We ran r2SCAN on PrCoGe2 (Cmcm) and found that its net moment without 4f moments is 0.00 μB per formula unit.